First-principles data

ordered K0.5Na0.5F (space group #129) by r²SCAN0 -> formation energy per atom -2.90 eV/atom
Sn3CuCo2Hf3 (space group #156) by r2SCAN -> formation energy per atom -0.40 eV/atom